C2 adsorbed on Ru(0001) precovered with 13.8 O per nm², 1.02 nm² cell by rev-vdW-DF2 (remark: this method missed its lab check on clean surfaces) => formation energy (reference species: CH4(g), H2(g)) 6.74 eV, ΔE_ads relative to the clean surface (positive = weaker adsorption) 3.80 eV
bare Mo(110), full inhibitor layer of pentanenitrile (bound by BuCN → C5H8N* + ½ H2), 1.54 nm² cell, 2.6 molecules per nm² by r²SCAN+rVV10 => maximum pinhole diameter after loss of the most weakly bound molecule 4.7 Å, vdW surface coverage fraction 0.82, diameter of the largest opening between the molecules 2.3 Å, mean h_top of the molecules, measured from the surface 4.2 Å
rock salt Ga0.75Sc0.25N with Al on 16.7% of the cation sites, stress-free, one quasi-random Ga28Sc12Al8N48 cell by HSE06 on r²SCAN+rVV10 geometries (remark: this method missed its lab check) => computed energy band gap (counting any defect levels) 3.1 eV
C [Fd-3m], hydrogen-carbon pair (H_i–C_i), charge -1, Cs symmetry, local vibrational mode: the 7th highest of 7 found about its light atoms, mostly of atoms other than the defect's H and C by r2SCAN => normalised kinetic energy distribution (KED) weight of the C atom contributing more to the mode out of 2 nearby 0.22, fractional contribution to the mode's kinetic energy from one C neighbor 1.44 Å from the defect C (top contributor of 2 such neighbors) 0.21, mode localisation by kinetic energy fraction on the more weakly participating of 2 C neighbours 1.44 Å from the defect's C 0.15, fraction of the mode's kinetic energy on a nearby C atom (smaller contribution of 2 such atoms) 0.12
reduced-density amorphous InGaZnO4 (ρ = 4.75 g cm⁻³), O atom (bonded to 2 In, 1 Ga and 1 Zn at 2.08 to 2.12 Å), defect-free, quenched sample 6 by HSE06 on r²SCAN geometries (remark: such values missed their lab check; a learned potential made the glass) => C_Q (e²qQ/h) of ¹⁷O 3.08 MHz
Sc-doped wurtzite AlN with Sc on 16.7% of cation sites, confined to alternate (0001) planes, stress-free, Al40Sc8N48 cell, single domain by r²SCAN+rVV10 => piezoelectric modulus d33 9.0 pm/V, piezoelectric modulus d31 -3.5 pm/V, piezoelectric modulus d15 -2.8 pm/V, substrate-clamped piezoelectric response d33,f along c 6.07 pm/V
non-crystalline In-Zn oxide of metal composition In:Zn = 5:1, O atom (neighbours In at 2.12 Å (which has 5 O), In at 2.23 Å (6 O), In at 2.40 Å (6 O), In at 2.43 Å (6 O); 1.73 Å from the defect) at an O vacancy holding one H (charge +1; as H on metal; the missing O was bonded to 4 In; nearest metals In at 2.2 Å, In at 2.3 Å, In at 2.5 Å, In at 2.7 Å and Zn at 2.9 Å) by HSE06 ΔSCF on r²SCAN geometries (remark: not checked against measurements; a learned potential made the glass; without the cell's charged background, about 0.2 eV higher per unit of positive charge) => O 1s core-level binding energy shift relative to the O average in the defect-free film 0.10 eV
wurtzite-type AlN with boron substituted on 16.7% of the cation sites, stress-free, one quasi-random Al40B8N48 cell by HSE06 (remark: the same calculation in r2SCAN+rVV10 missed its lab check) => electromechanical coupling coefficient k_t² 4.5 %
amorphous indium gallium zinc oxide with an atomic ratio of In:Ga:Zn = 1:1:4, Zn atom (bonded to 4 O; to 5 O without the defect; 3.02 Å from the defect) at an O vacancy holding one H (charge +1; as H on metal; the missing O was bonded to 4 Zn; nearest metals Zn at 2.0 Å, Zn at 2.0 Å, Zn at 2.0 Å, Zn at 3.0 Å and Zn at 3.4 Å) by r2SCAN (remark: such values missed their lab check; a learned potential made the glass) => QCC C_Q for Zn-67 -5.3 MHz, quadrupole asymmetry parameter η 0.78
non-crystalline In-Ga oxide of metal composition In:Ga = 1:1, O atom (bonded to 1 In and 2 Ga at 1.87 to 2.20 Å), defect-free, quenched sample 4 by r2SCAN (remark: such values missed their lab check; a learned potential made the glass) => C_Q (e²qQ/h) of ¹⁷O 3.56 MHz, quadrupole asymmetry parameter η 0.89
non-crystalline In-Zn oxide of metal composition In:Zn = 1:1, Zn atom (bonded to 4 O at 1.95 to 2.02 Å), defect-free, quenched sample 2 by HSE06 on r²SCAN geometries (remark: such values missed their lab check; a learned potential made the glass; the sign means little, as η is near 1) => QCC C_Q for Zn-67 -15.0 MHz
Al2SiO5 glass, reaction Si-O + H2O → Si-OH + H-O of one molecule with one Si-O bond, at one 1.66 Å bond picked as typical, with the attacked Si bonded to 4 O, and the leaving O to 1 Si and 2 Al at angles of 106° and 116° to the bond by rev-vdW-DF2 on r²SCAN+rVV10 geometries (remark: the same calculation in r2SCAN+rVV10 missed its lab check on reaction energies; a learned potential made the glass; other bonds change too; the search is unsure in glasses with a metal; the attacked bond doesn't fully break) => reaction energy relative to the gas-phase molecule and the pristine glass (negative = exothermic) 0.92 eV
O/β-Si3N4(0001) (single adatom, clean surface) by HSE06//r²SCAN+rVV10 (remark: the same calculation in r2SCAN+rVV10 missed its lab check on barriers; the surface is metastable, as it has a lower form) => surface migration energy by the hopping mechanism, easiest direction 1.373 eV
θ-Al2O3 [C2/m], W migration by the interstitial mechanism, path: the lowest for long-range travel along one line, charge +2 by PBEsol (remark: not checked against measurements) => activation barrier for hopping 1.10 eV
[Ru(C2H2O2S)(H2O)4]⁺(aq), octahedral, doublet, ligand bound by 1 carboxyl O and 1 thiol S; ligand, in any protonation state: thioglycolate by ωB97M-V/SMD//B3LYP-D4 with no outer waters => HOMO energy level (E_HOMO) -8.572 eV, energy of the lowest unoccupied molecular orbital (which may be diffuse) -1.094 eV, Gibbs energy of solvation in a continuum solvent -411.2 kJ/mol, dipole moment (origin at the center of mass) 17.89 D
Li/V co-substituted wurtzite AlN with cation-site fractions of 4.17% Li and 4.17% V, stress-free, one quasi-random Al44Li2V2N48 cell by r²SCAN+rVV10 => longitudinal wave velocity along the c axis at constant electric displacement 10.61 km s⁻¹
HfSiO4 [I41/amd], N on O's site next to a vacancy of O, charge +2, spin 1/2, about Cs symmetry by PBEsol on HSE06 geometries => combined contribution of all hafnium atoms to the net spin magnetisation -0.01 electrons, combined contribution of all nitrogen atoms to the net spin magnetisation 0.79 electrons, combined contribution of all oxygen atoms to the net spin magnetisation 0.21 electrons, combined contribution of all silicon atoms to the net spin magnetisation 0.01 electrons
wurtzite GaN, hydrogen-vacancy pair (H_i–Va_N), charge +1, spin 1/2, about Cs symmetry, nucleus: Ga with 1 H at 1.79 Å and 3 N at 1.90 to 1.91 Å, 3.46 Å from the atom with the most spin by DD-PBE0 on HSE06 geometries (remark: this charge is never the stable one) => CQ(⁶⁹Ga) 55.3 MHz, Voronoi spin population of the atom 0.016 electrons
wurtzite AlN, nitrogen antisite on the aluminum site (N_Al), net spin 1 μB at charge +3 and 0 μB at charge +2, in a metastable form at charge +2 by HISS (remark: such barriers missed their lab check, and real ones can be far lower) => classical thermal barrier for hole capture from the 1D configuration-coordinate model, starting charge state +2 0.00 eV, Marcus-theory energy barrier to hole capture, initial charge +2 0.00 eV
P21/c-phase ZrO2 with 6.25% of the cation sites taken by Y and 3.12% of the anion sites taken by F, stress-free, one quasi-random Zr30Y2O62F2 cell by PBEsol (remark: not checked against measurements) => ε∞ (mean) 5.16
dimerized Si(100)-(2×1) surface saturated with one H atom per dimer atom, reaction HfCp2Me2 → Hf(C5H5)2Me* + Me* (opening one of the surface's Si-Si bonds; HfCp2Me2 = bis(cyclopentadienyl)dimethylhafnium), 1.18 nm² cell, gas at 10 Pa by transition-state theory on optB88-vdW//r²SCAN+rVV10 (remark: r2SCAN+rVV10 missed its lab check on sticking probabilities; a lower path may exist; with estimated vibrations) => log10 of the site-normalised net rate (s⁻¹) at 150 °C, parallel reactions not considered -20.0, log10 of the site-normalised net rate (s⁻¹) at 250 °C, parallel reactions not considered -16.7, log10 of the site-normalised net rate (s⁻¹) at 350 °C, parallel reactions not considered -14.3, log10 of the site-normalised net rate (s⁻¹) at 450 °C, parallel reactions not considered -12.7
dissociation of an isolated HONO molecule into N(OH) and O⁻ upon capture of a free electron, parent molecule: nitrous acid by r²SCAN-D4//ωB97X-D3(BJ) (remark: not checked against measurements) => 0 K thermochemical threshold energy 3.92 eV
few-layer WSe2 (N = 6, stacking order AbA BcB AbA BcB AbA BcB), sites lettered from the bottom, anions in capitals by rev-vdW-DF2 with spin-orbit coupling (remark: not checked against measurements) => contribution of layer 5 from the bottom to the conduction band minimum 21 %, contribution of layer 6 from the bottom to the conduction band minimum 6 %
otherwise H-covered Ge(001)-2×1, strained by +1.5% in its plane, reaction Cl* + H* → HCl(g) (recombinative desorption) at the two atoms of one dimer (Ge-Cl and Ge-H), 2.64 nm² cell by RPBE//r²SCAN+rVV10 (remark: r2SCAN+rVV10 missed its lab check on barriers; no saddle was found) => forward activation energy 1.46 eV